Simulation summary

collision theory for hard spheres 5 Å across gives the ligand redistribution RhCl3(g) + In(CH3)3(g) → Rh(CH3)Cl2(g) + In(CH3)2Cl(g) (remark: not checked against measurements; no saddle was found, and the real rate may be far lower; needs a change of spin, so may be far slower; the pair may be trapped as a complex) a log10 of the upper limit to the high-pressure rate constant (cm³ molecule⁻¹ s⁻¹) for the triplet pathway at 100 °C of -9.6, a log10 of the upper limit to the high-pressure rate constant (cm³ molecule⁻¹ s⁻¹) for the triplet pathway at 200 °C of -9.6, a log10 of the upper limit to the high-pressure rate constant (cm³ molecule⁻¹ s⁻¹) for the triplet pathway at 300 °C of -9.5 and a log10 of the upper limit to the high-pressure rate constant (cm³ molecule⁻¹ s⁻¹) for the triplet pathway at 400 °C of -9.5.

collision-limit rate theory on r²SCAN-D4//ωB97X-D3(BJ) predicts that the ligand redistribution MoHCl3(g) + BH3(g) → MoH2Cl2(g) + BH2Cl(g) (remark: not checked against measurements; no saddle was found, and the real rate may be far lower) has a log10 of the upper-bound bimolecular rate constant in cm³/(molecule·s) at 100 °C (high-pressure limit) of -14.7, a log10 of the upper-bound bimolecular rate constant in cm³/(molecule·s) at 200 °C (high-pressure limit) of -13.3, a log10 of the upper-bound bimolecular rate constant in cm³/(molecule·s) at 300 °C (high-pressure limit) of -12.3 and a log10 of the upper-bound bimolecular rate constant in cm³/(molecule·s) at 400 °C (high-pressure limit) of -11.6.

collision-limit rate theory on ωB97M-V//ωB97X-D3(BJ) predicts that the gas-phase protolysis Nb(NH2)2F3 + NH3 → Nb(NH2)3F2 + HF (remark: this method missed its lab check on rates; no saddle was found, and the real rate may be far lower; a second search found a slower path, over a saddle) has a log10 of the upper-bound bimolecular rate constant in cm³/(molecule·s) at 100 °C (high-pressure limit) of -22.2, a log10 of the upper-bound bimolecular rate constant in cm³/(molecule·s) at 200 °C (high-pressure limit) of -19.5, a log10 of the upper-bound bimolecular rate constant in cm³/(molecule·s) at 300 °C (high-pressure limit) of -17.7 and a log10 of the upper-bound bimolecular rate constant in cm³/(molecule·s) at 400 °C (high-pressure limit) of -16.4.

collision theory for hard spheres 5 Å across gives the gas-phase oxidative addition Rh(C2H4)(acac) + HBr → RhH(C2H4)(acac)Br (acac: acetylacetonate) (remark: not checked against measurements; no saddle was found, and the real rate may be far lower; may be far slower at low pressure) a log10 of the upper-bound bimolecular rate constant in cm³/(molecule·s) at 100 °C (high-pressure limit) of -9.5, a log10 of the upper-bound bimolecular rate constant in cm³/(molecule·s) at 200 °C (high-pressure limit) of -9.5, a log10 of the upper-bound bimolecular rate constant in cm³/(molecule·s) at 300 °C (high-pressure limit) of -9.5 and a log10 of the upper-bound bimolecular rate constant in cm³/(molecule·s) at 400 °C (high-pressure limit) of -9.4.

collision-limit rate theory on r²SCAN-D4//ωB97X-D3(BJ) predicts that the gas-phase protolysis Ru(OH)Cl(CO)3 + H2O → Ru(OH)2(CO)3 + HCl (remark: the same calculation in ωB97M-V missed its lab check on rates; no saddle was found, and the real rate may be far lower) has a log10 of the upper-bound bimolecular rate constant in cm³/(molecule·s) at 100 °C (high-pressure limit) of -20.1, a log10 of the upper-bound bimolecular rate constant in cm³/(molecule·s) at 200 °C (high-pressure limit) of -17.8, a log10 of the upper-bound bimolecular rate constant in cm³/(molecule·s) at 300 °C (high-pressure limit) of -16.3 and a log10 of the upper-bound bimolecular rate constant in cm³/(molecule·s) at 400 °C (high-pressure limit) of -15.2.

collision-limit rate theory on ωB97M-V//ωB97X-D3(BJ) predicts that InCl3 + (CH3)2NNH2 → In(CH3N(CH3)NH)Cl2 + HCl (protonolysis, gas phase) (remark: this method missed its lab check on rates; no saddle was found, and the real rate may be far lower; the pair may be trapped as a complex) has a log10 of the upper-bound bimolecular rate constant in cm³/(molecule·s) at 100 °C (high-pressure limit) of -21.8, a log10 of the upper-bound bimolecular rate constant in cm³/(molecule·s) at 200 °C (high-pressure limit) of -19.3, a log10 of the upper-bound bimolecular rate constant in cm³/(molecule·s) at 300 °C (high-pressure limit) of -17.8 and a log10 of the upper-bound bimolecular rate constant in cm³/(molecule·s) at 400 °C (high-pressure limit) of -16.6.

collision-limit rate theory on PW6B95-D3(BJ)//ωB97X-D3(BJ) gives the ligand redistribution TiH2I2(g) + AlH3(g) → TiH3I(g) + AlH2I(g) (remark: not checked against measurements; no saddle was found, and the real rate may be far lower; the pair may be trapped as a complex) a log10 of the upper-bound bimolecular rate constant in cm³/(molecule·s) at 100 °C (high-pressure limit) of -15.7, a log10 of the upper-bound bimolecular rate constant in cm³/(molecule·s) at 200 °C (high-pressure limit) of -14.2, a log10 of the upper-bound bimolecular rate constant in cm³/(molecule·s) at 300 °C (high-pressure limit) of -13.2 and a log10 of the upper-bound bimolecular rate constant in cm³/(molecule·s) at 400 °C (high-pressure limit) of -12.4.

collision theory for hard spheres 5 Å across gives the insertion reaction InF3 + SiF2 → In(SiF3)F2 in the gas phase (remark: not checked against measurements; no saddle was found, and the real rate may be far lower; may be far slower at low pressure) a log10 of the upper-bound bimolecular rate constant in cm³/(molecule·s) at 100 °C (high-pressure limit) of -9.5, a log10 of the upper-bound bimolecular rate constant in cm³/(molecule·s) at 200 °C (high-pressure limit) of -9.4, a log10 of the upper-bound bimolecular rate constant in cm³/(molecule·s) at 300 °C (high-pressure limit) of -9.4 and a log10 of the upper-bound bimolecular rate constant in cm³/(molecule·s) at 400 °C (high-pressure limit) of -9.4.

collision-limit rate theory on CCSD(T)//ωB97X-D3(BJ) predicts that the ligand redistribution ScBr3(g) + In(CH3)3(g) → Sc(CH3)Br2(g) + In(CH3)2Br(g) (remark: not checked against measurements; no saddle was found, and the real rate may be far lower; the pair may be trapped as a complex) has a log10 of the upper-bound bimolecular rate constant in cm³/(molecule·s) at 100 °C (high-pressure limit) of -15.0, a log10 of the upper-bound bimolecular rate constant in cm³/(molecule·s) at 200 °C (high-pressure limit) of -13.7, a log10 of the upper-bound bimolecular rate constant in cm³/(molecule·s) at 300 °C (high-pressure limit) of -12.7 and a log10 of the upper-bound bimolecular rate constant in cm³/(molecule·s) at 400 °C (high-pressure limit) of -12.1.

collision theory for hard spheres 5 Å across gives the insertion reaction MoI4 + SiH2 → Mo(SiH2I)I3 in the gas phase (remark: not checked against measurements; no saddle was found, and the real rate may be far lower; may be far slower at low pressure) a log10 of the upper-bound bimolecular rate constant in cm³/(molecule·s) at 100 °C (high-pressure limit) of -9.4, a log10 of the upper-bound bimolecular rate constant in cm³/(molecule·s) at 200 °C (high-pressure limit) of -9.3, a log10 of the upper-bound bimolecular rate constant in cm³/(molecule·s) at 300 °C (high-pressure limit) of -9.3 and a log10 of the upper-bound bimolecular rate constant in cm³/(molecule·s) at 400 °C (high-pressure limit) of -9.3.

collision-limit rate theory on PW6B95-D3(BJ)//ωB97X-D3(BJ) predicts that the gas-phase ligand exchange In(CH3)3 + Al(N(CH3)2)3 → In(N(CH3)2)(CH3)2 + Al(N(CH3)2)2(CH3) (remark: not checked against measurements; no saddle was found, and the real rate may be far lower; the pair may be trapped as a complex) has a log10 of the upper-bound bimolecular rate constant in cm³/(molecule·s) at 100 °C (high-pressure limit) of -14.4, a log10 of the upper-bound bimolecular rate constant in cm³/(molecule·s) at 200 °C (high-pressure limit) of -13.2, a log10 of the upper-bound bimolecular rate constant in cm³/(molecule·s) at 300 °C (high-pressure limit) of -12.5 and a log10 of the upper-bound bimolecular rate constant in cm³/(molecule·s) at 400 °C (high-pressure limit) of -11.9.

collision theory for hard spheres 5 Å across predicts that the gas-phase oxidative addition Rh(EtCp) + HBr → RhH(EtCp)Br (remark: not checked against measurements; no saddle was found, and the real rate may be far lower; one step's saddle wasn't found in DFT; needs a change of spin, so may be far slower; may be far slower at low pressure) has a log10 k (upper bound, k in cm³ molecule⁻¹ s⁻¹, singlet path, high-pressure limit, 100 °C) of -9.5, a log10 k (upper bound, k in cm³ molecule⁻¹ s⁻¹, singlet path, high-pressure limit, 200 °C) of -9.5, a log10 k (upper bound, k in cm³ molecule⁻¹ s⁻¹, singlet path, high-pressure limit, 300 °C) of -9.4 and a log10 k (upper bound, k in cm³ molecule⁻¹ s⁻¹, singlet path, high-pressure limit, 400 °C) of -9.4.

collision-limit rate theory on PBE0-D3(BJ)//ωB97X-D3(BJ) gives the gas-phase ligand exchange Al(CH3CH(CH3)O)(CH3)2 + Ga(CH3)3 → Al(CH3)3 + Ga(CH3CH(CH3)O)(CH3)2 (remark: not checked against measurements; no saddle was found, and the real rate may be far lower) a log10 of the upper-bound bimolecular rate constant in cm³/(molecule·s) at 100 °C (high-pressure limit) of -17.7, a log10 of the upper-bound bimolecular rate constant in cm³/(molecule·s) at 200 °C (high-pressure limit) of -16.0, a log10 of the upper-bound bimolecular rate constant in cm³/(molecule·s) at 300 °C (high-pressure limit) of -14.8 and a log10 of the upper-bound bimolecular rate constant in cm³/(molecule·s) at 400 °C (high-pressure limit) of -14.0.

collision-limit rate theory on ωB97M-V//ωB97X-D3(BJ) predicts that the gas-phase reaction Mo(NH2)2Cl2 + NH3 → Mo(NH2)3Cl + HCl (remark: this method missed its lab check on rates; no saddle was found, and the real rate may be far lower; the pair may be trapped as a complex) has a log10 of the upper-bound bimolecular rate constant in cm³/(molecule·s) at 100 °C (high-pressure limit) of -19.6, a log10 of the upper-bound bimolecular rate constant in cm³/(molecule·s) at 200 °C (high-pressure limit) of -17.4, a log10 of the upper-bound bimolecular rate constant in cm³/(molecule·s) at 300 °C (high-pressure limit) of -16.0 and a log10 of the upper-bound bimolecular rate constant in cm³/(molecule·s) at 400 °C (high-pressure limit) of -14.9.

collision-limit rate theory on PBE0-D3(BJ)//ωB97X-D3(BJ) gives the gas-phase protolysis Ni(tmeda)Cl2 + H2O2 → Ni(tmeda)(OOH)Cl + HCl (tmeda: tetramethylethylenediamine) (remark: the same calculation in ωB97M-V missed its lab check on rates; no saddle was found, and the real rate may be far lower) a log10 of the upper-bound bimolecular rate constant in cm³/(molecule·s) at 100 °C (high-pressure limit) of -21.4, a log10 of the upper-bound bimolecular rate constant in cm³/(molecule·s) at 200 °C (high-pressure limit) of -19.0, a log10 of the upper-bound bimolecular rate constant in cm³/(molecule·s) at 300 °C (high-pressure limit) of -17.5 and a log10 of the upper-bound bimolecular rate constant in cm³/(molecule·s) at 400 °C (high-pressure limit) of -16.3.

collision theory for hard spheres 5 Å across gives the insertion reaction Al(CH3)2Cl + SiHCl → Al(SiHClCH3)(CH3)Cl in the gas phase (remark: not checked against measurements; no saddle was found, and the real rate may be far lower; may be far slower at low pressure) a log10 of the upper-bound bimolecular rate constant in cm³/(molecule·s) at 100 °C (high-pressure limit) of -9.4, a log10 of the upper-bound bimolecular rate constant in cm³/(molecule·s) at 200 °C (high-pressure limit) of -9.4, a log10 of the upper-bound bimolecular rate constant in cm³/(molecule·s) at 300 °C (high-pressure limit) of -9.4 and a log10 of the upper-bound bimolecular rate constant in cm³/(molecule·s) at 400 °C (high-pressure limit) of -9.3.

collision-limit rate theory on r²SCAN-D4//ωB97X-D3(BJ) predicts that the ligand redistribution Ti(C2H5)F3(g) + Zn(C2H5)2(g) → Ti(C2H5)2F2(g) + Zn(C2H5)F(g) (remark: not checked against measurements; no saddle was found, and the real rate may be far lower) has a log10 of the upper-bound bimolecular rate constant in cm³/(molecule·s) at 100 °C (high-pressure limit) of -22.9, a log10 of the upper-bound bimolecular rate constant in cm³/(molecule·s) at 200 °C (high-pressure limit) of -20.1, a log10 of the upper-bound bimolecular rate constant in cm³/(molecule·s) at 300 °C (high-pressure limit) of -18.2 and a log10 of the upper-bound bimolecular rate constant in cm³/(molecule·s) at 400 °C (high-pressure limit) of -16.8.

collision-limit rate theory on CCSD(T)//ωB97X-D3(BJ) gives the gas-phase abstraction Al(CH3CH(CH3)O)(CH3)2 + Cl → Al(CH3CH(CH2)O)(CH3)2 + HCl (remark: this method's rates of abstraction were about tenfold off measurements; no saddle was found, and the real rate may be far lower; the pair may be trapped as a complex) a log10 of the upper-bound bimolecular rate constant in cm³/(molecule·s) at 100 °C (high-pressure limit) of -9.4, a log10 of the upper-bound bimolecular rate constant in cm³/(molecule·s) at 200 °C (high-pressure limit) of -9.4, a log10 of the upper-bound bimolecular rate constant in cm³/(molecule·s) at 300 °C (high-pressure limit) of -9.3 and a log10 of the upper-bound bimolecular rate constant in cm³/(molecule·s) at 400 °C (high-pressure limit) of -9.3.

collision-limit rate theory on r²SCAN-D4//ωB97X-D3(BJ) predicts that the gas-phase reaction TiH2F2 + H2 → TiH3F + HF (remark: the same calculation in ωB97M-V missed its lab check on rates; no saddle was found, and the real rate may be far lower) has a log10 of the upper-bound bimolecular rate constant in cm³/(molecule·s) at 100 °C (high-pressure limit) of -41.7, a log10 of the upper-bound bimolecular rate constant in cm³/(molecule·s) at 200 °C (high-pressure limit) of -34.6, a log10 of the upper-bound bimolecular rate constant in cm³/(molecule·s) at 300 °C (high-pressure limit) of -30.0 and a log10 of the upper-bound bimolecular rate constant in cm³/(molecule·s) at 400 °C (high-pressure limit) of -26.8.

collision-limit rate theory on r²SCAN-D4//ωB97X-D3(BJ) gives the ligand redistribution Hf(CH3)3F(g) + Al(CH3)3(g) → Hf(CH3)4(g) + Al(CH3)2F(g) (remark: not checked against measurements; no saddle was found, and the real rate may be far lower) a log10 of the upper-bound bimolecular rate constant in cm³/(molecule·s) at 100 °C (high-pressure limit) of -15.3, a log10 of the upper-bound bimolecular rate constant in cm³/(molecule·s) at 200 °C (high-pressure limit) of -14.0, a log10 of the upper-bound bimolecular rate constant in cm³/(molecule·s) at 300 °C (high-pressure limit) of -13.2 and a log10 of the upper-bound bimolecular rate constant in cm³/(molecule·s) at 400 °C (high-pressure limit) of -12.6.

collision-limit rate theory on PW6B95-D3(BJ)//ωB97X-D3(BJ) predicts that the gas-phase reaction Al(NH2)2Cl + NH3 → Al(NH2)3 + HCl (remark: the same calculation in ωB97M-V missed its lab check on rates; no saddle was found, and the real rate may be far lower) has a log10 of the upper-bound bimolecular rate constant in cm³/(molecule·s) at 100 °C (high-pressure limit) of -21.0, a log10 of the upper-bound bimolecular rate constant in cm³/(molecule·s) at 200 °C (high-pressure limit) of -18.5, a log10 of the upper-bound bimolecular rate constant in cm³/(molecule·s) at 300 °C (high-pressure limit) of -16.9 and a log10 of the upper-bound bimolecular rate constant in cm³/(molecule·s) at 400 °C (high-pressure limit) of -15.7.

collision theory for hard spheres 5 Å across gives the ligand redistribution BHCl2(g) + AlH3(g) → BH2Cl(g) + AlH2Cl(g) (remark: not checked against measurements; no saddle was found, and the real rate may be far lower; the pair may be trapped as a complex) a log10 of the upper-bound bimolecular rate constant in cm³/(molecule·s) at 100 °C (high-pressure limit) of -9.3, a log10 of the upper-bound bimolecular rate constant in cm³/(molecule·s) at 200 °C (high-pressure limit) of -9.3, a log10 of the upper-bound bimolecular rate constant in cm³/(molecule·s) at 300 °C (high-pressure limit) of -9.2 and a log10 of the upper-bound bimolecular rate constant in cm³/(molecule·s) at 400 °C (high-pressure limit) of -9.2.

collision theory for hard spheres 5 Å across predicts that the gas-phase protolysis Cu(dmap)2 + HI → Cu(dmap)I + Hdmap (Hdmap: 1-dimethylamino-2-propanol, dmap: 1-dimethylamino-2-propoxide) (remark: not checked against measurements; no saddle was found, and the real rate may be far lower) has a log10 of the upper-bound bimolecular rate constant in cm³/(molecule·s) at 100 °C (high-pressure limit) of -9.6, a log10 of the upper-bound bimolecular rate constant in cm³/(molecule·s) at 200 °C (high-pressure limit) of -9.6, a log10 of the upper-bound bimolecular rate constant in cm³/(molecule·s) at 300 °C (high-pressure limit) of -9.5 and a log10 of the upper-bound bimolecular rate constant in cm³/(molecule·s) at 400 °C (high-pressure limit) of -9.5.

collision theory for hard spheres 5 Å across gives the gas-phase abstraction Rh(EtCp)(CO)2 + F → Rh(cyclo[C(CHCH3)CHCHCHCH])(CO)2 + HF (remark: not checked against measurements; no saddle was found, and the real rate may be far lower) a log10 of the upper-bound bimolecular rate constant in cm³/(molecule·s) at 100 °C (high-pressure limit) of -9.3, a log10 of the upper-bound bimolecular rate constant in cm³/(molecule·s) at 200 °C (high-pressure limit) of -9.2, a log10 of the upper-bound bimolecular rate constant in cm³/(molecule·s) at 300 °C (high-pressure limit) of -9.2 and a log10 of the upper-bound bimolecular rate constant in cm³/(molecule·s) at 400 °C (high-pressure limit) of -9.2.